First-principles data

| compound | system | theory | remark | isotropic hyperfine parameter a for ²⁷Al [MHz] | b(²⁷Al) = (A∥ − A_iso)/2 [MHz] |
|---|---|---|---|---|---|
| w-AlN | S–Zn defect pair (S_N–Zn_Al), charge +1, spin 1/2, about Cs symmetry, nucleus: Al with 4 N at 1.89 Å, 2.87 Å from the atom with the most spin | DD-PBE0 on HSE06 geometries | the isotropic part lacks core polarization | 6.90 | 0.40 |